DFT results

cubic cadmium sulfide (F-43m) by DFT (PBE) -> bulk modulus B0 53 GPa [measured: CdS (P63mc): bulk modulus 61.5 GPa]
Ni3 Pd5 (Cmm2) by PET-OMat-S (machine-learned potential) -> bulk modulus B0 173 GPa